{"compound": "amorphous phase of HfO2", "system": "reaction Hf-O + NH3 → Hf-NH2 + H-O of one molecule with one Hf-O bond, at one 1.92 Å bond picked for a low transition state and for a low product, with the attacked Hf bonded to 7 O, and the leaving O to 2 Hf at an angle of 113° to the bond, in the product", "method": "r2SCAN+rVV10", "remark": "a learned potential made the glass; other bonds change too; the attacked bond doesn't fully break", "Bader atomic charge Q of the attacked hafnium centre [e]": 2.63, "QTAIM charge of the leaving O atom [e]": -1.28, "partial charge (Bader) on the molecule's N [e]": -1.43, "q_Bader(transferred H) [e]": 0.62}
{"compound": "amorphous InGaZnO4 cooled from the melt at 3 K/ps", "system": "O atom (bonded to 2 Ga and 2 Zn; to 2 Ga and 1 Zn without the defect; 2.20 Å from the defect) at an O vacancy (charge 0; the missing O was bonded to 2 Ga and 1 Zn; nearest metals Zn at 1.4 Å, Ga at 1.6 Å, Ga at 2.6 Å, Ga at 3.2 Å and Zn at 3.5 Å)", "method": "r2SCAN", "remark": "such values missed their lab check; a learned potential made the glass; the sign means little, as η is near 1", "C_Q(¹⁷O) [MHz]": 2.03, "η (EFG)": 0.97}
{"compound": "gaseous IF6", "system": "name: iodine hexafluoride", "method": "ωB97M-V//ωB97X-D3(BJ)", "ΔE_relax (cation, neutral geometry → cation geometry) [eV]": -0.79, "anion relaxation energy (E_relaxed − E_neutral geometry) [eV]": -1.05}
{"compound": "amorphous Al2O3 with 7.2 OH/nm²", "system": "reaction O-H* + HfCp2Me2 → O-Hf(C5H5)Me2* + CpH (HfCp2Me2 = bis(cyclopentadienyl)dimethylhafnium), slab cell with a surface area of 1.11 nm²", "method": "ωB97M-V//r2SCAN+rVV10", "remark": "not checked against measurements; one patch of a glass that a learned potential made; the slab has a lower form", "final-state energy with products adsorbed, relative to reactants at infinite separation [eV]": -1.22, "overall energy change of reaction from isolated reactants to isolated products [eV]": -0.46, "overall reaction energy, separated reactants to separated products (annealed surface) [eV]": -0.65, "product desorption energy [eV]": 0.76}